{"formula": "NiB", "sg": "Cmcm", "case": "(111) surface", "xc": "RPBE", "adsorption energy of H by RPBE [eV]": -0.26, "adsorption energy of CO by RPBE [eV]": -1.01, "adsorption energy of H less that of CO by RPBE [eV]": 0.76}